TiAl2Br8 in C2/c, no. 15 was studied in HSE06+D3(BJ), where its calculated gap between filled and empty levels equals 2.850 eV and its largest spin moment on one atom equals 1.640 μB.